crystal; case; method; remark; scatter (1σ) of the core-level Ga 2p binding-energy shift (over 17 sites where that is Ga) [eV]
a-InGaZnO4 at a low density of 4.75 g/cm³; "nearest metal to an H on metal at an O vacancy holding one H (charge -1; with two electrons trapped on metals)"; HSE06 ΔSCF on r2SCAN geometries; "not checked against measurements; a learned potential made the glass; most sites may ionize in a larger cell; some sites include a lasting rearrangement of the glass; most sites are probably less stable than at charge +1"; 0.29